Relaxed structures from a DFT study of an O vacancy near the interface of GeO2 on Ge(001)

They can include metastable forms and reference structures, such as a clean host or a free molecule. Learned potentials proposed many of the starting structures, and made any amorphous part.

A reaction's end (Ge124H8O63), relaxed in r2SCAN:
195
Lattice="11.3532 0 0 0 11.3532 0 0.4811 -0.3806 28.5721" pbc="T T T"
O 5.024 4.865 0.097
H 4.411 9.26 0.06
O 5.824 0.567 0.595
O 3.192 2.845 0.808
O 8.588 8.24 0.784
H 11.181 5.433 1.029
Ge 7.244 1.387 1.307
Ge 2.042 7.453 1.258
Ge 9.77 9.491 1.289
Ge 1.986 1.672 1.407
Ge 4.306 4.052 1.5
Ge 10.209 4.362 1.518
Ge 3.888 9.171 1.476
Ge 7.465 7.122 1.655
Ge 0.212 8.414 2.636
Ge 8.629 11.203 2.648
Ge 2.959 5.649 2.734
Ge 3.071 11.19 2.675
Ge 0.206 2.755 2.753
Ge 5.94 2.805 2.82
Ge 5.753 8.362 2.864
Ge 8.762 5.599 3.013
Ge 4.51 1.264 4.141
Ge 10.102 1.265 4.093
Ge 1.55 9.888 4.136
Ge 1.578 4.206 4.19
Ge 7.213 9.867 4.171
Ge 7.287 4.173 4.316
Ge 4.416 6.909 4.278
Ge 10.24 7.053 4.252
Ge 3.049 2.729 5.532
Ge 8.735 2.692 5.605
Ge 2.984 8.428 5.579
Ge 8.706 8.46 5.57
Ge 0.146 11.254 5.595
Ge 5.838 5.545 5.715
Ge 0.225 5.592 5.682
Ge 5.874 11.264 5.654
Ge 1.606 1.332 6.976
Ge 10.132 4.14 7.035
Ge 7.302 7.025 7.016
Ge 4.43 9.822 7.019
Ge 7.312 1.309 7.064
Ge 4.425 4.099 7.075
Ge 1.634 7.008 7.079
Ge 10.1 9.842 7.053
Ge 3.017 -0.093 8.412
Ge 0.21 2.729 8.445
Ge 8.7 5.579 8.423
Ge 5.871 8.417 8.447
Ge 8.707 -0.104 8.502
Ge 5.878 2.709 8.479
Ge 3.036 5.562 8.49
Ge 0.177 8.408 8.466
Ge 1.622 9.84 9.849
Ge 4.437 1.288 9.876
Ge 10.156 1.318 9.895
Ge 1.608 4.132 9.903
Ge 7.295 4.173 9.858
Ge 4.481 6.985 9.889
Ge 10.11 6.967 9.881
Ge 7.272 9.821 9.908
Ge 0.228 -0.122 11.297
Ge 5.829 -0.123 11.319
Ge 3.042 2.706 11.317
Ge 8.736 2.783 11.269
Ge 5.877 5.546 11.311
Ge 11.524 5.543 11.308
Ge 3.055 8.437 11.272
Ge 8.698 8.385 11.313
Ge 7.27 1.377 12.626
Ge 1.626 6.997 12.641
Ge 4.452 4.133 12.746
Ge 7.275 6.959 12.742
Ge 10.167 9.8 12.699
Ge 1.648 1.264 12.754
Ge 10.134 4.134 12.788
Ge 4.417 9.83 12.793
Ge 8.717 -0.036 13.958
Ge 2.998 5.589 14.088
Ge 0.26 8.363 14.125
Ge 0.245 2.669 14.165
Ge 5.872 2.697 14.163
Ge 8.703 5.581 14.191
Ge 5.838 8.369 14.161
Ge 3.01 -0.124 14.296
Ge 7.359 9.871 15.341
Ge 10.158 1.188 15.523
Ge 1.645 4.157 15.539
Ge 7.284 4.123 15.587
Ge 4.346 6.981 15.596
Ge 10.21 6.957 15.577
Ge 4.529 1.262 15.687
Ge 1.587 9.736 15.723
Ge 9.19 8.918 16.607
Ge 8.963 2.839 16.823
Ge 3.339 3.056 16.944
Ge 5.677 5.419 16.899
Ge 10.987 10.667 16.916
Ge 6.033 11.111 16.926
Ge 11.349 5.277 16.962
Ge 2.984 8.307 17.217
O 10.097 4.079 17.321
O 4.5 4.259 17.576
H 6.9 0.59 17.87
O 6.463 6.368 18.182
O 8.353 8.665 18.152
O 8.546 2.084 18.392
O 2.454 2.521 18.385
H 0.459 5.64 18.352
O 2.022 7.329 18.404
Ge 4.703 9.658 18.365
O 11.358 11.077 18.631
O 3.894 10.99 19.237
O 10.799 7.943 19.405
O 6.672 3.78 19.538
O 5.53 8.694 19.618
H 1.823 9.511 19.608
Ge 6.417 7.188 19.73
Ge 9.159 8.517 19.694
Ge 1.178 8.158 19.786
Ge 8.217 2.975 19.854
Ge 2.515 2.957 20.074
O 9.528 4.063 20.196
Ge 10.778 10.964 20.279
O 3.802 4.097 20.358
O 9.239 10.135 20.373
O 1.057 3.785 20.516
O 8.003 7.461 20.471
Ge 5.477 4.375 20.699
Ge 3.912 0.234 20.866
O 5.657 6.101 20.893
O 10.899 1.202 20.965
O 2.669 1.453 20.966
O 8.007 1.901 21.217
O 5.512 0.777 21.277
Ge 10.873 4.032 21.306
O 1.473 7.45 21.372
O 11.712 9.987 21.421
H 1.247 10.299 21.656
O 10.817 5.645 21.907
O 3.426 10.252 21.89
Ge 6.514 1.929 22.13
O 5.866 3.555 22.201
O 5.656 8.427 22.552
Ge 10.957 1.387 22.728
Ge 0.476 6.814 22.682
O 10.61 3.093 22.762
Ge 4.375 9.487 23.153
O 9.772 0.328 23.384
O 3.343 2.744 23.476
O 1.096 1.066 23.598
O 10.516 7.648 23.569
O 7.734 6.49 23.665
O 6.876 1.525 23.766
H 3.904 3.439 23.844
O 1.687 6.24 23.827
Ge 6.121 7.2 23.752
O 4.681 6.155 23.932
O 3.176 8.611 24.064
O 4.967 10.816 24.12
Ge 2.053 2.211 24.522
Ge 9.293 6.801 24.539
Ge 3.168 6.914 24.504
Ge 6.49 0.086 24.662
O 7.866 10.351 24.689
O 1.09 3.599 24.936
Ge 9.426 -0.212 25.018
O 10.081 5.311 25.043
O 6.021 8.249 25.165
O 10.561 9.901 25.47
O 2.802 1.405 25.88
Ge 11.246 4.356 25.944
H 9.333 0.909 26.027
O 8.778 7.719 25.963
O 3.059 6.696 26.238
O 6.34 0.689 26.298
Ge 7.127 8.048 26.492
O 1.747 10.113 26.545
O 10.372 3.043 26.729
Ge 11.512 9.456 26.848
O 11.766 7.734 26.855
Ge 2.654 0.144 27.062
O 0.816 5.141 27.218
O 6.458 6.623 27.241
Ge 1.714 6.657 27.392
O 6.923 9.474 27.49
O 4.185 10.793 27.542
O 8.144 4.372 27.647
Ge 5.929 10.941 27.579
Ge 9.389 3.245 28.184
Ge 6.976 5.438 28.425
O 10.759 9.929 28.363
O 1.772 0.745 28.451
O 8.628 1.673 28.499

A reaction's end (Ge124H8O63), relaxed in r2SCAN:
195
Lattice="11.3532 0 0 0 11.3532 0 0.4811 -0.3806 28.5721" pbc="T T T"
H 4.306 9.312 0.047
O 4.962 4.869 0.114
O 5.776 0.547 0.538
O 3.151 2.831 0.807
O 8.578 8.223 0.77
H 11.111 5.422 0.963
Ge 7.186 1.331 1.307
Ge 2.025 7.423 1.291
Ge 9.762 9.462 1.307
Ge 1.972 1.641 1.425
Ge 4.264 4.031 1.51
Ge 10.164 4.366 1.534
Ge 3.847 9.173 1.481
Ge 7.444 7.113 1.636
Ge 8.592 11.175 2.646
Ge 0.177 2.753 2.737
Ge 0.189 8.393 2.657
Ge 3.045 11.182 2.711
Ge 5.906 2.783 2.813
Ge 2.936 5.632 2.758
Ge 5.727 8.359 2.84
Ge 8.732 5.61 3.023
Ge 10.058 1.272 4.072
Ge 1.51 9.885 4.147
Ge 4.481 1.265 4.157
Ge 1.539 4.197 4.193
Ge 7.177 9.857 4.17
Ge 7.248 4.173 4.301
Ge 4.391 6.918 4.271
Ge 10.206 7.056 4.27
Ge 3.014 2.736 5.533
Ge 8.7 2.702 5.591
Ge 2.954 8.435 5.576
Ge 8.67 8.469 5.572
Ge 0.1 11.271 5.58
Ge 0.191 5.591 5.683
Ge 5.808 5.556 5.703
Ge 5.848 11.266 5.656
Ge 1.556 1.348 6.963
Ge 10.089 4.153 7.029
Ge 7.263 7.039 7.008
Ge 4.39 9.839 7.015
Ge 10.056 9.869 7.041
Ge 7.278 1.328 7.053
Ge 4.387 4.12 7.062
Ge 1.596 7.021 7.07
Ge 2.964 -0.072 8.392
Ge 0.174 2.755 8.435
Ge 8.661 5.602 8.411
Ge 5.835 8.439 8.436
Ge 11.49 8.437 8.443
Ge 8.671 -0.074 8.492
Ge 5.841 2.735 8.46
Ge 3.004 5.587 8.479
Ge 4.377 1.326 9.838
Ge 7.252 4.205 9.842
Ge 1.577 9.861 9.834
Ge 10.117 1.351 9.879
Ge 1.568 4.169 9.89
Ge 4.443 7.014 9.875
Ge 10.06 7.014 9.856
Ge 7.226 9.863 9.89
Ge 8.696 2.821 11.245
Ge 5.756 -0.082 11.276
Ge 11.54 -0.09 11.274
Ge 3.012 2.751 11.3
Ge 5.84 5.585 11.297
Ge 11.489 5.61 11.27
Ge 8.649 8.433 11.295
Ge 3.02 8.468 11.255
Ge 7.177 1.435 12.564
Ge 1.591 7.043 12.63
Ge 1.622 1.29 12.716
Ge 4.414 4.188 12.741
Ge 10.094 4.213 12.727
Ge 7.215 7.021 12.726
Ge 10.113 9.856 12.679
Ge 4.375 9.869 12.774
Ge 8.585 0.002 13.878
Ge 11.567 2.742 14.056
Ge 2.957 5.636 14.092
Ge 8.671 5.661 14.143
Ge 0.243 8.443 14.101
Ge 5.853 2.773 14.154
Ge 5.766 8.414 14.173
Ge 2.986 -0.084 14.281
Ge 10.014 1.344 15.307
Ge 7.304 9.903 15.35
Ge 1.616 4.152 15.499
Ge 10.185 7.035 15.515
Ge 7.253 4.247 15.567
Ge 4.24 7.059 15.645
Ge 4.515 1.309 15.654
Ge 1.517 9.839 15.739
Ge 9.198 9.005 16.567
Ge 10.855 10.92 16.684
Ge 8.955 2.978 16.766
Ge 6.009 -0.172 16.933
Ge 3.333 3.071 16.93
Ge 11.348 5.345 16.86
Ge 5.632 5.519 16.91
O 10.103 4.183 17.346
Ge 2.908 8.444 17.323
O 4.498 4.284 17.524
H 6.896 0.672 17.848
H 0.612 5.771 18.175
O 6.357 6.484 18.223
O 8.473 8.65 18.151
O 10.82 0.404 18.258
O 8.452 2.237 18.294
O 2.579 2.471 18.421
Ge 4.687 9.741 18.403
O 2.133 7.568 18.74
H 0.831 9.819 18.765
O 3.804 11.009 19.301
O 6.744 3.961 19.543
O 10.743 7.474 19.567
Ge 11.3 10.723 19.635
Ge 9.269 8.442 19.693
O 5.504 8.784 19.666
Ge 8.248 3.068 19.806
Ge 6.396 7.277 19.789
Ge 2.646 3.007 20.082
Ge 1.045 7.737 20.11
O 9.633 4.031 20.256
O 3.828 4.285 20.269
O 9.803 9.999 20.265
O 1.099 3.678 20.491
O 7.982 7.59 20.51
Ge 5.503 4.447 20.703
O 0.569 0.514 20.794
Ge 4 0.234 20.926
O 5.714 6.162 20.983
O 1.09 9.253 21.024
O 3.063 1.675 21.133
O 8.005 1.899 21.076
O 5.658 0.576 21.334
Ge 10.944 3.686 21.367
O 1.396 6.64 21.418
H 1.967 9.506 21.39
O 3.499 10.228 21.931
Ge 6.567 1.889 22.059
O 5.826 3.476 22.126
O 10.605 2.312 22.372
Ge 11.446 0.793 22.453
O 10.902 4.947 22.552
O 5.705 8.384 22.562
Ge 0.484 6.358 22.901
O 10.373 10.936 23.075
Ge 4.463 9.469 23.198
O 1.454 0.888 23.556
O 10.529 7.37 23.573
O 6.992 1.531 23.697
O 3.377 2.935 23.657
O 7.738 6.373 23.689
Ge 6.158 7.145 23.753
O 4.719 6.113 23.994
O 3.227 8.565 24.044
O 1.745 6.13 24.101
O 5.09 10.798 24.137
H 3.908 3.566 24.156
O 8.025 10.35 24.439
Ge 2.086 2.181 24.55
Ge 6.655 0.073 24.585
Ge 9.272 6.652 24.607
Ge 3.243 6.904 24.61
Ge 9.673 10.973 24.685
O 0.813 3.345 24.811
O 6.079 8.235 25.142
O 9.998 5.205 25.272
H 9.711 0.98 25.356
O 10.454 9.711 25.591
O 2.777 1.487 25.999
Ge 11.258 4.231 25.998
O 8.765 7.617 25.992
O 6.549 0.608 26.248
O 3.177 6.792 26.356
Ge 7.126 7.983 26.508
O 1.71 10.143 26.45
O 10.413 2.96 26.869
O 0.465 7.67 26.929
Ge 11.543 9.394 26.886
Ge 2.674 0.107 27.047
O 1.01 5.019 27.121
O 6.421 6.561 27.224
Ge 1.774 6.591 27.426
O 4.242 10.743 27.35
O 6.933 9.41 27.498
Ge 5.978 10.903 27.505
O 8.069 4.271 27.673
Ge 9.339 3.189 28.241
Ge 6.94 5.394 28.427
O 10.851 9.889 28.421
O 1.823 0.587 28.497
O 8.623 1.601 28.537

A reaction's end (Ge124H8O63), relaxed in r2SCAN:
195
Lattice="11.3532 0 0 0 11.3532 0 0.4811 -0.3806 28.5721" pbc="T T T"
O 1.298 0.926 0.007
O 4.985 4.825 0.105
H 4.341 9.3 0.06
O 5.79 0.532 0.582
O 3.145 2.812 0.818
O 8.562 8.226 0.777
H 11.138 5.413 0.989
Ge 7.198 1.354 1.315
Ge 2.031 7.431 1.285
Ge 9.739 9.483 1.276
Ge 1.971 1.636 1.475
Ge 4.264 4.018 1.508
Ge 10.177 4.355 1.53
Ge 3.861 9.173 1.488
Ge 7.441 7.107 1.649
Ge 0.19 8.413 2.629
Ge 8.601 11.189 2.65
Ge 2.942 5.631 2.75
Ge 3.065 11.178 2.731
Ge 0.179 2.754 2.765
Ge 5.91 2.788 2.825
Ge 5.733 8.356 2.856
Ge 8.743 5.602 3.02
Ge 10.072 1.264 4.092
Ge 1.52 9.878 4.147
Ge 4.5 1.26 4.172
Ge 1.553 4.201 4.201
Ge 7.19 9.858 4.173
Ge 7.262 4.171 4.308
Ge 4.398 6.907 4.276
Ge 10.218 7.061 4.253
Ge 3.029 2.731 5.539
Ge 8.71 2.696 5.601
Ge 2.963 8.425 5.579
Ge 8.684 8.464 5.57
Ge 0.119 11.258 5.593
Ge 5.821 5.549 5.71
Ge 0.204 5.6 5.681
Ge 5.867 11.261 5.667
Ge 1.58 1.336 6.97
Ge 10.108 4.15 7.028
Ge 7.28 7.033 7.01
Ge 4.406 9.828 7.016
Ge 10.075 9.852 7.048
Ge 7.296 1.319 7.066
Ge 4.405 4.11 7.069
Ge 1.612 7.014 7.077
Ge 2.992 -0.082 8.404
Ge 0.193 2.743 8.433
Ge 8.679 5.594 8.415
Ge 5.851 8.429 8.44
Ge 8.692 -0.088 8.497
Ge 5.859 2.725 8.471
Ge 3.021 5.577 8.482
Ge 0.154 8.421 8.455
Ge 7.275 4.193 9.847
Ge 1.597 9.849 9.837
Ge 4.411 1.31 9.858
Ge 10.14 1.337 9.882
Ge 1.589 4.152 9.885
Ge 4.463 7 9.881
Ge 10.082 6.991 9.87
Ge 7.251 9.844 9.893
Ge 8.722 2.808 11.249
Ge 0.208 -0.105 11.279
Ge 5.808 -0.095 11.294
Ge 3.032 2.743 11.3
Ge 5.867 5.573 11.304
Ge 11.502 5.566 11.28
Ge 3.032 8.45 11.255
Ge 8.672 8.416 11.303
Ge 7.245 1.413 12.595
Ge 1.6 7.008 12.62
Ge 1.634 1.293 12.709
Ge 4.446 4.168 12.74
Ge 7.255 6.994 12.739
Ge 10.136 9.837 12.688
Ge 10.115 4.169 12.761
Ge 4.404 9.85 12.755
Ge 8.668 0.003 13.94
Ge 11.577 2.69 14.112
Ge 2.977 5.615 14.077
Ge 0.237 8.388 14.09
Ge 3.016 -0.079 14.229
Ge 5.889 2.748 14.152
Ge 8.704 5.628 14.176
Ge 5.799 8.399 14.155
Ge 7.322 9.901 15.335
Ge 10.101 1.268 15.474
Ge 1.633 4.144 15.493
Ge 4.544 1.28 15.63
Ge 7.282 4.203 15.591
Ge 4.274 7.045 15.602
Ge 10.203 7 15.577
Ge 1.56 9.817 15.62
Ge 9.161 8.967 16.597
Ge 8.982 2.945 16.836
Ge 10.956 10.735 16.782
Ge 6.038 -0.179 16.938
Ge 3.353 3.038 16.878
Ge 11.393 5.319 16.913
Ge 5.631 5.491 16.883
Ge 2.946 8.498 17.187
O 10.128 4.167 17.366
O 4.504 4.255 17.494
H 6.93 0.698 17.817
H 0.675 5.681 18.234
O 6.314 6.458 18.21
O 8.308 8.833 18.16
O 8.56 2.213 18.4
O 2.628 2.394 18.36
Ge 4.669 9.764 18.395
O 11.267 -0.113 18.462
O 1.959 7.672 18.462
O 10.564 7.47 19.255
O 3.777 11.008 19.306
O 6.759 3.944 19.568
Ge 9.117 8.401 19.651
O 5.414 8.753 19.662
Ge 6.286 7.241 19.777
Ge 0.83 8.095 19.761
Ge 8.285 3.099 19.879
Ge 2.626 2.988 20.001
Ge 11.331 10.362 19.991
O 3.832 4.228 20.226
O 1.076 3.723 20.253
O 9.611 4.141 20.309
O 7.882 7.501 20.473
O 9.681 9.853 20.462
Ge 5.488 4.418 20.701
Ge 3.947 0.257 20.93
O 5.61 6.141 20.978
O 0.594 0.205 21.082
O 2.934 1.661 21.099
O 8.033 1.947 21.166
O 1.241 7.181 21.194
O 5.611 0.661 21.303
Ge 11.044 3.906 21.305
O 3.496 10.276 21.965
Ge 6.553 1.911 22.087
O 5.803 3.495 22.155
O 10.81 2.508 22.318
O 11.11 5.239 22.374
Ge 11.398 0.904 22.578
O 5.688 8.391 22.564
Ge 0.422 6.843 22.747
O 0.773 8.913 23.108
O 10.1 -0.068 23.197
Ge 4.49 9.525 23.187
H 1.696 9.064 23.411
O 10.22 7.414 23.469
O 6.987 1.548 23.726
O 3.41 2.789 23.692
O 7.582 6.259 23.73
O 1.333 0.876 23.769
Ge 6.058 7.118 23.751
H 11.533 9.177 23.839
O 4.591 6.129 23.942
O 1.646 6.359 23.945
H 3.854 3.572 24.041
O 3.251 8.664 24.096
O 5.081 10.831 24.175
Ge 2.073 2.202 24.638
Ge 9.139 6.606 24.57
Ge 3.154 6.962 24.572
O 7.962 10.376 24.631
Ge 6.61 0.136 24.663
Ge 9.584 -0.303 24.849
O 0.904 3.482 24.825
O 5.983 8.198 25.148
O 9.937 5.185 25.199
O 10.592 9.722 25.421
H 9.636 0.914 25.749
Ge 11.219 4.279 25.966
O 8.691 7.622 25.951
O 2.715 1.545 26.127
O 6.455 0.697 26.311
O 3.098 6.776 26.311
Ge 7.063 7.991 26.495
O 1.704 10.149 26.496
O 10.399 2.975 26.824
O 11.78 7.697 26.944
Ge 11.515 9.413 26.873
Ge 2.641 0.125 27.118
O 0.904 5.071 27.149
O 6.38 6.586 27.268
Ge 1.734 6.608 27.431
O 4.207 10.762 27.424
O 6.897 9.441 27.462
Ge 5.944 10.93 27.544
O 8.101 4.323 27.662
Ge 9.349 3.207 28.221
O 10.699 9.924 28.334
Ge 6.937 5.399 28.435
O 8.602 1.631 28.521

A reaction's end (Ge124H8O63), relaxed in r2SCAN:
195
Lattice="11.3532 0 0 0 11.3532 0 0.4811 -0.3806 28.5721" pbc="T T T"
O 5.009 4.856 0.109
H 4.382 9.275 0.063
O 5.801 0.567 0.585
O 3.178 2.829 0.821
O 8.589 8.239 0.789
H 11.167 5.418 1.013
Ge 7.228 1.371 1.302
Ge 2.043 7.436 1.271
Ge 9.771 9.481 1.317
Ge 1.981 1.657 1.441
Ge 4.295 4.036 1.51
Ge 10.197 4.353 1.519
Ge 3.879 9.166 1.484
Ge 7.463 7.117 1.651
Ge 0.212 8.397 2.65
Ge 2.955 5.636 2.745
Ge 3.068 11.178 2.698
Ge 8.615 11.194 2.654
Ge 0.194 2.751 2.761
Ge 5.934 2.792 2.822
Ge 5.749 8.354 2.861
Ge 8.757 5.594 3.014
Ge 10.089 1.26 4.094
Ge 1.543 9.875 4.147
Ge 4.509 1.255 4.152
Ge 1.569 4.198 4.196
Ge 7.203 9.857 4.176
Ge 7.281 4.166 4.313
Ge 4.413 6.903 4.278
Ge 10.234 7.042 4.259
Ge 3.042 2.721 5.533
Ge 8.727 2.686 5.605
Ge 2.98 8.418 5.583
Ge 8.698 8.452 5.57
Ge 0.134 11.248 5.593
Ge 5.833 5.539 5.713
Ge 0.218 5.582 5.687
Ge 5.87 11.254 5.661
Ge 1.595 1.324 6.971
Ge 10.125 4.132 7.036
Ge 7.295 7.018 7.014
Ge 4.423 9.815 7.021
Ge 10.091 9.837 7.049
Ge 7.307 1.303 7.064
Ge 4.419 4.093 7.071
Ge 1.628 6.998 7.079
Ge 3.003 -0.099 8.405
Ge 0.205 2.722 8.443
Ge 8.692 5.572 8.419
Ge 5.866 8.411 8.445
Ge 8.701 -0.109 8.499
Ge 5.87 2.704 8.473
Ge 3.032 5.554 8.488
Ge 0.169 8.402 8.457
Ge 1.615 9.826 9.84
Ge 4.422 1.285 9.862
Ge 10.151 1.311 9.889
Ge 1.603 4.124 9.9
Ge 7.289 4.165 9.851
Ge 4.477 6.978 9.883
Ge 10.098 6.968 9.871
Ge 7.265 9.821 9.904
Ge 0.221 -0.136 11.283
Ge 5.809 -0.125 11.303
Ge 3.042 2.703 11.316
Ge 8.726 2.772 11.261
Ge 5.875 5.543 11.302
Ge 11.516 5.546 11.287
Ge 3.051 8.429 11.264
Ge 8.688 8.385 11.309
Ge 7.241 1.373 12.609
Ge 1.62 6.989 12.627
Ge 1.65 1.238 12.732
Ge 4.457 4.137 12.743
Ge 7.261 6.962 12.736
Ge 10.157 9.802 12.693
Ge 10.125 4.14 12.757
Ge 4.416 9.821 12.784
Ge 8.671 -0.051 13.934
Ge 11.589 2.659 14.101
Ge 2.996 5.59 14.078
Ge 0.263 8.363 14.109
Ge 5.883 2.713 14.167
Ge 8.697 5.587 14.169
Ge 5.821 8.361 14.169
Ge 3.017 -0.139 14.289
Ge 10.11 1.226 15.436
Ge 7.356 9.841 15.36
Ge 1.654 4.108 15.479
Ge 10.212 6.953 15.548
Ge 7.29 4.159 15.599
Ge 4.307 6.994 15.616
Ge 4.539 1.256 15.668
Ge 1.585 9.726 15.719
Ge 9.209 8.904 16.619
Ge 8.991 2.886 16.816
Ge 10.949 10.708 16.758
Ge 6.051 -0.226 16.916
Ge 3.342 3.032 16.924
Ge 11.389 5.261 16.877
Ge 5.653 5.443 16.911
Ge 2.981 8.343 17.283
O 10.154 4.088 17.361
O 4.496 4.242 17.551
H 6.927 0.619 17.838
H 0.653 5.676 18.194
O 6.364 6.441 18.207
O 8.489 8.669 18.227
O 11.063 0.074 18.399
O 8.501 2.156 18.365
O 2.476 2.486 18.373
H 11.577 8.859 18.442
Ge 4.699 9.718 18.367
O 2.236 7.409 18.66
O 3.933 11.081 19.222
O 6.676 3.868 19.555
Ge 0.832 7.97 19.626
O 10.57 7.105 19.722
Ge 9.221 8.215 19.75
O 5.474 8.76 19.652
Ge 8.207 3.029 19.842
Ge 6.301 7.226 19.776
Ge 11.093 10.78 19.998
Ge 2.531 2.958 20.053
O 9.542 4.068 20.231
O 1.29 9.835 20.218
O 3.782 4.139 20.321
O 1.031 3.731 20.453
O 7.862 7.484 20.546
O 9.802 9.719 20.501
Ge 5.448 4.398 20.713
Ge 3.953 0.257 20.872
O 5.559 6.125 20.934
O 11.329 0.797 21.005
O 2.773 1.523 21.022
H 1.778 9.888 21.07
O 8.004 1.903 21.163
O 5.564 0.714 21.333
Ge 10.89 3.926 21.332
O 1.26 7.567 21.351
O 3.444 10.259 21.874
Ge 6.543 1.927 22.122
O 5.843 3.533 22.188
O 10.877 5.403 22.2
O 10.585 2.796 22.631
O 5.655 8.445 22.557
Ge 11.112 1.147 22.704
Ge 0.424 6.789 22.681
Ge 4.389 9.518 23.161
O 9.946 0.023 23.288
O 10.442 7.615 23.546
O 3.359 2.783 23.556
O 1.188 0.99 23.704
O 7.691 6.46 23.672
Ge 6.097 7.202 23.75
O 6.957 1.529 23.751
O 1.676 6.313 23.83
H 3.877 3.513 23.916
O 4.647 6.175 23.926
O 3.185 8.662 24.081
O 4.981 10.86 24.11
Ge 9.247 6.775 24.548
Ge 3.154 6.963 24.511
Ge 2.058 2.235 24.579
Ge 6.515 0.108 24.655
O 7.866 10.348 24.667
Ge 9.462 -0.278 24.949
O 1 3.59 24.864
O 10.019 5.3 25.108
O 5.994 8.249 25.166
O 10.477 9.805 25.557
H 9.429 0.961 25.818
Ge 11.225 4.351 25.948
O 2.781 1.516 25.999
O 8.731 7.684 25.974
O 3.065 6.731 26.246
O 6.357 0.696 26.295
Ge 7.09 8.036 26.498
O 1.696 10.192 26.486
O 10.377 3.033 26.754
O 11.788 7.744 26.921
Ge 11.516 9.461 26.893
Ge 2.64 0.166 27.082
O 0.847 5.125 27.192
O 6.415 6.618 27.259
Ge 1.73 6.644 27.407
O 6.9 9.47 27.487
O 4.175 10.783 27.5
Ge 5.918 10.942 27.565
O 8.121 4.353 27.652
Ge 9.37 3.231 28.192
Ge 6.96 5.428 28.428
O 10.8 9.942 28.421
O 1.766 0.685 28.506
O 8.619 1.654 28.499
